{"compound": "Pb5Ge3O8", "space_group": "Cm", "method": "r2SCAN", "average volume per atom [Å³/atom]": 17.9}
{"compound": "ordered AlP0.2As0.6Sb0.2", "space_group": "Imm2", "method": "HSE06", "average volume per atom [Å³/atom]": 23.6}